{"compound": "amorphous InGaZnO₄ cooled from the melt at 270 K/ps", "system": "O atom (of those within 4 Å) whose 1s level changes most at an O vacancy (charge 0)", "method": "HSE06 on r2SCAN geometries", "remark": "such values missed their lab check; a learned potential made the glass; some sites may ionize in a larger cell; some sites aren't minima in HSE06; some sites include a lasting rearrangement of the glass", "¹⁷O C_Q magnitude (mean of the 3 sites with 2 In and 2 Zn neighbors) [MHz]": 2.42, "size of the quadrupole coupling C_Q of ¹⁷O (mean over the 4 sites where it's bonded to 3 In) [MHz]": 4.37, "size of the quadrupole coupling C_Q of ¹⁷O (mean over the 3 sites where it's bonded to 1 In, 1 Ga and 1 Zn) [MHz]": 5.15}
{"compound": "amorphous In-Ga-Zn oxide (In:Ga:Zn = 10:1:1)", "system": "hydroxyl's O at interstitial H (charge +1)", "method": "r2SCAN", "remark": "such values missed their lab check; a learned potential made the glass; some sites aren't minima in HSE06; some sites include a lasting rearrangement of the glass", "¹⁷O NMR quadrupolar coupling magnitude abs(C_Q), averaged over 15 sites [MHz]": 5.27, "15-site minimum of the magnitude of C_Q = eQV_zz/h for O-17 [MHz]": 3.69, "maximum magnitude of the ¹⁷O quadrupolar coupling constant C_Q over 15 sites [MHz]": 6.72, "1σ variation over 15 sites in the unsigned ¹⁷O NMR quadrupolar coupling C_Q [MHz]": 0.97, "size of the quadrupole coupling C_Q of ¹⁷O (mean over the 4 sites where it's bonded to 2 In) [MHz]": 5.83, "¹⁷O C_Q magnitude (mean of the 4 sites with 2 In and 1 Zn neighbors) [MHz]": 4.81}